Computed values

isolated system of one neutral sulfur atom and one neutral gallium atom, lowest-energy state found, separate α and β spatial orbitals
functional: scalar-relativistic r²SCAN
difference between the numbers of majority- and minority-spin electrons at 0.2 Å: 3
difference between the numbers of majority- and minority-spin electrons at 0.25 Å: 3
difference between the numbers of majority- and minority-spin electrons at 0.3 Å: 1
difference between the numbers of majority- and minority-spin electrons at 0.35 Å: 3
difference between the numbers of majority- and minority-spin electrons at 0.4 Å: 3
difference between the numbers of majority- and minority-spin electrons at 0.45 Å: 1

isolated system of one neutral calcium atom and one neutral cadmium atom, lowest-energy state found, separate α and β spatial orbitals
functional: scalar-relativistic PBE0
remark: unlike r2SCAN's
difference between the numbers of majority- and minority-spin electrons at 0.45 Å: 2
difference between the numbers of majority- and minority-spin electrons at 2.4 Å: 0.00

isolated system of one neutral gallium atom and one neutral technetium atom, lowest-energy state found, separate α and β spatial orbitals
functional: scalar-relativistic Hartree-Fock
remark: unlike r2SCAN's
difference between the numbers of majority- and minority-spin electrons at 0.3 Å: 0.00
difference between the numbers of majority- and minority-spin electrons at 0.35 Å: 2
difference between the numbers of majority- and minority-spin electrons at 1.4 Å: 4

isolated system of one neutral germanium atom and one neutral palladium atom, lowest-energy state found, separate α and β spatial orbitals
functional: scalar-relativistic Hartree-Fock
remark: unlike r2SCAN's
difference between the numbers of majority- and minority-spin electrons at 1 Å: 4
difference between the numbers of majority- and minority-spin electrons at 1.4 Å: 2
difference between the numbers of majority- and minority-spin electrons at 1.5 Å: 2
difference between the numbers of majority- and minority-spin electrons at 1.6 Å: 2
difference between the numbers of majority- and minority-spin electrons at 1.8 Å: 2
difference between the numbers of majority- and minority-spin electrons at 2 Å: 2